Calculated properties

r²SCAN predicts that CuPt3O4 (Pmmm) has a formation energy per atom of -0.50 eV/atom.